DFT results

We ran harmonic transition-state theory on optB88-vdW//rev-vdW-DF2 on the reaction Al(CH3CH(CH2)CH3)2I* → Al(CH3CH(CH2)CH3)I* + CH3CH(CH2)CH3* on Al/Sc-terminated Al3Sc(111) (remark: the same calculation in rev-vdW-DF2 missed its lab check on barriers; an adsorbate has partly split) and found that its log10(k_f/s⁻¹) at 200 °C is 5.0, its log10(k_f/s⁻¹) at 300 °C is 6.3 and its log10(k_f/s⁻¹) at 400 °C is 7.2.

When the reaction of adsorbed cyclo[CH(O)CH2CH2CHCHCH2CH2CH] with adsorbed O to adsorbed cyclo[CCH2CH2CH(O)CHCH2CH2CH] and OH on Rh(111) is calculated with harmonic transition-state theory on optB88-vdW//rev-vdW-DF2 (remark: the same calculation in rev-vdW-DF2 missed its lab check on barriers), the log10 of the forward rate coefficient in s⁻¹ per surface site at 200 °C, for unit coverages of the reactants is 2.8, the log10 of the forward rate coefficient in s⁻¹ per surface site at 300 °C, for unit coverages of the reactants is 4.7, the log10 of the forward rate coefficient in s⁻¹ per surface site at 400 °C, for unit coverages of the reactants is 6.0 and the log₁₀(k_−1/s⁻¹), reverse step, per site with θ = 1 for each reacting adsorbate, T = 300 °C is 3.4.